Crystal & Space group & System & Method & Remark & Result \\
\hline
ScZr$_{2}$Fe(001) surface & Pnma & 8.5 Å film & HSE & - & calculated band gap 0.00 eV \\
SrIr$_{4}$Zn$_{8}$ & C2/m & - & GGA-PBEsol & - & density of states within about 0.4 eV of the Fermi level 0.425 states/eV per atom \\
SrPdZnSn$_{2}$(100) surface & P4/nmm & 6.8 Å film & HSE & doubtful: it includes the strain energy of another functional's geometry & surface energy 0.84 J/m2 \\
γ′-Pt$_{3}$Al & - & substitutional Rh on the Al site (RhAl), 1 in 8 & AM05 & doubtful: it includes the strain energy of another functional's geometry & substitution energy 3.53 eV \\